Within GLLB-SC, NaBrF2 (space group R-3m) (at 15 GPa) (remark: doubtful: the differences between the cells may be largely numerical noise or rounding) is found to have a mean electron mass of 0.89 m_e. Within PBEsol, Al2Se3S2 (space group Cm) is found to have a mean electron mass of 0.61 m_e. TlHF2 (space group P6_3/mmc) was studied in PBEsol, where its mean electron mass equals 0.59 m_e. C2H3As (space group Cmc2_1) was studied in r2SCAN+rVV10 (remark: doubtful), where its mean electron mass equals 1.29 m_e. Within r2SCAN, Li3NbS2Se2 (space group Cmm2) (-1.6% biaxial strain in the (100) plane) is found to have a mean electron mass of 1.73 m_e. NaGaCl3Br (space group Cm) (Cm order with 44% unlike pairs) was studied in PBEsol, where its mean electron mass equals 0.63 m_e. C6H3F3 (space group C2/c) (at 4.5 GPa) was studied in rVV10, where its mean electron mass equals 2.66 m_e. Within LDA, CsHBr2 (space group I4/mcm) is found to have a mean electron mass of 0.35 m_e. Within HSE06+D3, C4Br4S3 (space group P-1) (-0.75% biaxial strain in the (010) plane) (remark: doubtful) is found to have a mean electron mass of 1.81 m_e. Cu2CdHfSe2Te2 (space group Fmm2) (on the lattice of Cu2CdTiSe2Te2) was studied in PBEsol, where its mean electron mass equals 0.57 m_e. In8P7As (space group Fmm2) was studied in mBJ, where its mean electron mass equals 0.11 m_e. Within LDA, the yttrium gallium bromide YGaBr6 (space group Fm-3m) is found to have a mean electron mass of 0.21 m_e. Ga2AlB2N5 (space group R3m) was studied in r2SCAN, where its mean electron mass equals 0.42 m_e. Within WC, the bismuth lanthanum gallium oxide Bi2LaGaO6 (space group R3) is found to have a mean electron mass of 0.79 m_e. Cs2SnF2Br4 (space group C2/m) was studied in r2SCAN, where its mean electron mass equals 0.68 m_e. Within PBEsol, NaSnF2Cl (space group P2_1/m) is found to have a mean electron mass of 0.78 m_e.